compound  symmetry  case  functional  remark  ΔHf [eV per atom]  experimental value
Cd3ZnS3Se  R3m  -  revTPSS  doubtful: it includes the strain energy of another functional's geometry  -0.58  -
Sn₄V₃Cu₄  Immm, #71  -  PBE  -  0.26  -
MoHfCN  P3m1, #156  -  PBE  -  -0.61  -
HgSnSe₂  Cm, #8  -  LDA  doubtful: it includes the strain energy of another functional's geometry  -0.23  -
SnGeS2Se2  -  sheet  r2SCAN  -  -0.28  -
ordered Ta₀.₃₇₅Nb₀.₆₂₅N  P3m1, #156  -  PET-OMat-S (machine-learned potential)  -  -1.17  -
CuTa  R3̄m, #166  -  MS2  doubtful: it includes the strain energy of another functional's geometry  0.28  -
Ag₂MgSiS₄  Pmn2₁, #31  -  PET-OMat-S (machine-learned potential)  -  -0.66  -
AuSbTeSe  R3m, #160  -  PBEsol  -  -0.07  -
ReMo₂TiTe₈  P6̄m2, #187  -  r2SCAN  doubtful: it includes the strain energy of another functional's geometry  -0.29  -
FeLuO₃  Cc, #9  -  PBE+U  -  -2.94  -
ZrCe₃O₈  C2/c, #15  -  SevenNet-0+D3(BJ) (machine-learned potential)  -  -3.50  -
BiLi₆RbO₆  R3̄m, #166  -  MACE-MPA-0 (machine-learned potential)  -  -1.79  -
hexagonal boron nitride  -  initial space group P63/mmc  vdW-DF-C09  -  -1.55  formation enthalpy -60.7 kcal/mol (hexagonal, 298 K, combustion calorimetry)
ScGe2SbTe5  P3m1  -  LDA  -  -0.41  -
Ge₂SbAsTe₅  P3m1, #156  -  LDA  doubtful: it includes the strain energy of another functional's geometry  -0.08  -
Mg3PAs  Cmme  -  PET-MAD-S 1.6 (machine-learned potential)  -  -0.62  -
AlIn₂P₃  I4̄m2, #119  -  PBEsol  -  -0.32  -
BiSnF  P6̄m2, #187  -  PET-MAD-S 1.6 (machine-learned potential)  -  -0.74  -
Sn₂Cu₃Au₃  P6̄m2, #187  -  r2SCAN+SOC  doubtful: it includes the strain energy of another functional's geometry  0.05  -
Bi₂LiKO₆  R32, #155  -  TPSS  doubtful: it includes the strain energy of another functional's geometry  -1.09  -
Nb₈C₅  R3̄m, #166  -  PBE  -  -0.59  -
Zr₂BaCaO₆  Amm2, #38  -  LDA  -  -3.75  -
AlGaInP₃  Cc, #9  -  PBE  -  -0.42  -
PrMn4Al8  I4/mmm  -  PBE  -  -0.32  -
Al₂RuNb  I4̄m2, #119  -  PET-OMat-S (machine-learned potential)  -  -0.35  -
Pt₁₀HfCa  P6/mmm, #191  -  PET-OMat-S (machine-learned potential)  -  -0.45  -
PtHf₃  P6₃/mmc, #194  -  r2SCAN  -  -0.42  -
Ge₂C₃  R3̄m, #166  -  LDA  doubtful: it includes the strain energy of another functional's geometry  0.75  -
TiZrSr₂O₆  I4/m, #87  -  SevenNet-l3i5 (machine-learned potential)  -  -3.18  -
HgZn2S2Se  P3m1  -  LDA  -  -0.61  -
La₈N₄S₃Se₃  Pm, #6  -  revPBE  doubtful: it includes the strain energy of another functional's geometry  -1.88  -